[PBEsol] ScAl2In3Se6 [Cm]: ρ = 5.456 g/cm3, avg. NN distance rNN = 2.722 angstrom, lattice parameter a = 6.526 angstrom, lattice parameter b = 11.29 angstrom, length of lattice vector c = 7.877 angstrom, lattice parameter β (conventional cell) = 105.9 deg
[HSE06] VNbSiGe [Pmm2]: formation energy = -0.3 eV per atom
[HSE06] RuCuAl4 [P4/mcc] (remark: doubtful): formation energy = -0.3 eV per atom
[PBEsol] Ac4Se3SBr4 [I-42m]: bulk modulus = 47 GPa
[TASK] Fr2MnI2Cl4 [I4/mmm], (001)-plane biaxial strain: +0.5%: computed bandgap = 0.0 eV
[PBEsol] AgInGeTeS3 [P1]: average distance between Te and its 3 nearest neighbours = 2.692 angstrom
[r²SCANh] Sn3Ge3N8 [R-3m]: computed minimum direct band gap = 2.080 eV
[r²SCAN+rVV10] CaLa2SnN [P4/mmm]: DOS within ~0.4 eV of EF = 0.449 states/eV per atom
[PBE0] Ruddlesden-Popper K3Zn2F7: computed minimum direct band gap = 8.749 eV
[r2SCAN] Sb2SiO5 [Cmc21] (remark: doubtful: it relaxed to a cell whose proportions differ from the given one's by over 8%): static k value = 22
[Hartree-Fock] CdZn2In2O6 [R3m], at 10 GPa: lowest ω_opt(Γ) (< 0 if imaginary) = 47.15 cm^-1
[PBEsol] YInSTe [R3m]: lowest ω_opt(Γ) (< 0 if imaginary) = 58.81 cm^-1, average high-frequency dielectric constant = 11.70, orientationally averaged refractive index in the long-wavelength limit = 3.420